Simulation summary

crystal & space group & case & theory & result & lab value \\
\hline
HfO$_6$Pb$_2$Sn & Pmm2 & - & GGA-PBE & D$_{calc}$ 9.274 g cm⁻³; mean NN distance 2.150 angstrom; unit cell dimension a 4.152 angstrom; unit-cell parameter b 8.250 angstrom; length of lattice vector c 4.222 angstrom; Hf-site bond length averaged over the 5 nearest neighbours 2.073 angstrom & - \\
YBi2Pb & P4/mmm & - & GGA-PBEsol & D$_{calc}$ 10.34 g cm⁻³; mean NN distance 3.365 angstrom; unit cell dimension a 5.133 angstrom; length of lattice vector c 4.352 angstrom; Y-site bond length averaged over the 12 nearest neighbours 3.453 angstrom & - \\
Cl$_2$I$_2$V & Cmmm & - & r²SCAN+D3(BJ) & D$_{calc}$ 4.326 g cm⁻³; mean NN distance 2.430 angstrom; unit cell dimension a 7.970 angstrom; unit-cell parameter b 9.214 angstrom; length of lattice vector c 3.927 angstrom; V-site bond length averaged over the 2 nearest neighbours 2.209 angstrom & - \\
FeIr & R$\bar{3}$m & - & GGA-PBEsol & D$_{calc}$ 16.10 g cm⁻³; mean NN distance 2.598 angstrom; unit cell dimension a 2.653 angstrom; length of lattice vector c 12.59 angstrom; Fe-site bond length averaged over the 12 nearest neighbours 2.626 angstrom & - \\
Ga4AlN5 & R-3m & - & GGA-PBEsol & D$_{calc}$ 6.795 g cm⁻³; mean NN distance 2.088 angstrom; unit cell dimension a 2.961 angstrom; length of lattice vector c 36.29 angstrom; Ga-site bond length averaged over the 6 nearest neighbours 2.105 angstrom & - \\
half-Heusler TaFeSb & F-43m & +1% biaxial strain in the (001) plane & GGA-PBEsol & D$_{calc}$ 11.51 g cm⁻³; mean NN distance 2.561 angstrom; min. Ta–1NN distance 2.561 angstrom; distance from tantalum to the furthest atom in its first coordination sphere 2.561 angstrom; out-of-plane strain ε$_⊥$ for the (001) orientation -0.603 % & - \\
double perovskite Cs2AgInF6 & Fm-3m & +3% uniaxial strain along [001] & r²SCAN & D$_{calc}$ 5.325 g cm⁻³; mean NN distance 2.341 angstrom; min. Ag–1NN distance 2.397 angstrom; distance from silver to the furthest atom in its first coordination sphere 2.566 angstrom; strain averaged over the two transverse directions -0.897 % & - \\
In$_4$O$_4$SeTe & C2/m & - & GGA-PBE & D$_{calc}$ 6.149 g cm⁻³; mean NN distance 2.332 angstrom; unit cell dimension a 13.29 angstrom; unit-cell parameter b 3.739 angstrom; length of lattice vector c 8.339 angstrom; conventional unit cell angle β 107.9 ° & - \\
MoReS$_4$ & P$\bar{6}$m2 & - & PBE+D3(BJ) & D$_{calc}$ 6.673 g cm⁻³; mean NN distance 2.398 angstrom; unit cell dimension a 3.143 angstrom; length of lattice vector c 11.94 angstrom; Mo-site bond length averaged over the 6 nearest neighbours 2.400 angstrom & - \\
Sn6S5Se & P-3m1 & - & GGA-PBEsol & D$_{calc}$ 5.464 g cm⁻³; mean NN distance 2.882 angstrom; unit cell dimension a 4.087 angstrom; length of lattice vector c 19.99 angstrom; Sn-site bond length averaged over the 6 nearest neighbours 2.889 angstrom & - \\
Sn3Ge2C & P3m1 & - & GGA-PBE & D$_{calc}$ 5.939 g cm⁻³; mean NN distance 2.384 angstrom; unit cell dimension a 3.561 angstrom; length of lattice vector c 13.07 angstrom; C-site bond length averaged over the 4 nearest neighbours 2.153 angstrom & - \\
ordered Ni$_2$Ge$_{1.5}$Si$_{1.5}$ & P$\bar{6}$m2 & - & GGA-PBE & D$_{calc}$ 6.309 g cm⁻³; mean NN distance 2.381 angstrom; unit cell dimension a 3.770 angstrom; length of lattice vector c 11.48 angstrom; Ni-site bond length averaged over the 8 nearest neighbours 2.423 angstrom & - \\
Al$_2$N$_3$Y & P3m1 & - & GGA-PBEsol & D$_{calc}$ 4.020 g cm⁻³; mean NN distance 1.948 angstrom; unit cell dimension a 3.266 angstrom; length of lattice vector c 8.266 angstrom; Y-site bond length averaged over the 4 nearest neighbours 2.178 angstrom & - \\
CrMoO$_6$ & P2$_1$/m & - & rVV10 & D$_{calc}$ 4.054 g cm⁻³; mean NN distance 1.716 angstrom; unit cell dimension a 4.109 angstrom; unit-cell parameter b 3.587 angstrom; length of lattice vector c 13.56 angstrom; conventional unit cell angle β 90.31 ° & - \\
YTaO$_4$ (yttrium orthotantalate) & Pmma & - & GGA-PBEsol & D$_{calc}$ 4.220 g cm⁻³; mean NN distance 1.941 angstrom & YTaO4 (phase not stated): density = 7.5 g/cm³ (Nb-activated phosphor) \\
PbS$_4$Sn$_3$ & R$\bar{3}$m & - & GGA-PBE & D$_{calc}$ 5.621 g cm⁻³; mean NN distance 2.935 angstrom; unit cell dimension a 4.164 angstrom; length of lattice vector c 40.81 angstrom; Pb-site bond length averaged over the 6 nearest neighbours 2.993 angstrom & - \\
L12 FePd3 & Pm-3m & +0.8% biaxial strain in the (110) plane & GGA-PBEsol & D$_{calc}$ 11.02 g cm⁻³; mean NN distance 2.688 angstrom; min. Fe–1NN distance 2.688 angstrom; distance from iron to the furthest atom in its first coordination sphere 2.727 angstrom; out-of-plane strain ε$_⊥$ for the (110) orientation -0.637 % & - \\
Au$_5$PdSn$_2$ & Pmm2 & - & GGA-PBE & D$_{calc}$ 14.44 g cm⁻³; mean NN distance 2.920 angstrom; unit cell dimension a 4.763 angstrom; unit-cell parameter b 6.076 angstrom; length of lattice vector c 5.278 angstrom; Au-site bond length averaged over the 12 nearest neighbours 3.005 angstrom & - \\
Sc2Ge2Te5 & P3m1 & P3m1 order with 29% unlike pairs & rev-vdW-DF2 & D$_{calc}$ 5.711 g cm⁻³; mean NN distance 2.865 angstrom; unit cell dimension a 4.093 angstrom; length of lattice vector c 35.00 angstrom & - \\
PbSSnTe & P2$_1$/m & - & GGA-PBEsol & D$_{calc}$ 7.185 g cm⁻³; mean NN distance 2.940 angstrom & - \\
ZrMnNi2 & Amm2 & - & GGA-PBEsol & D$_{calc}$ 7.745 g cm⁻³; mean NN distance 2.477 angstrom; unit cell dimension a 3.889 angstrom; unit-cell parameter b 3.113 angstrom; length of lattice vector c 9.335 angstrom; Mn-site bond length averaged over the 7 nearest neighbours 2.569 angstrom & - \\
HfO$_8$SiTi$_2$ & Pmmm & - & r²SCAN & D$_{calc}$ 5.738 g cm⁻³; mean NN distance 1.904 angstrom; unit cell dimension a 2.959 angstrom; unit-cell parameter b 6.464 angstrom; length of lattice vector c 6.511 angstrom; Ti-site bond length averaged over the 6 nearest neighbours 1.971 angstrom & - \\
ordered Ta$_{0.25}$Nb$_{0.75}$C & C2/m & - & GGA-PBEsol & D$_{calc}$ 9.584 g cm⁻³; mean NN distance 2.218 angstrom; unit cell dimension a 10.43 angstrom; unit-cell parameter b 3.144 angstrom; length of lattice vector c 5.448 angstrom; conventional unit cell angle β 100.0 ° & - \\
3C-carborundum & F$\bar{4}$3m & uniaxial [110] strain of +3.6% & r²SCAN & D$_{calc}$ 3.144 g cm⁻³; mean NN distance 1.887 angstrom; min. Si–1NN distance 1.887 angstrom; distance from silicon to the furthest atom in its first coordination sphere 1.917 angstrom; strain averaged over the two transverse directions -0.515 % & unstrained SiC (β, zincblende, F-43m): density = 3.217 g/cm³ (x-ray) \\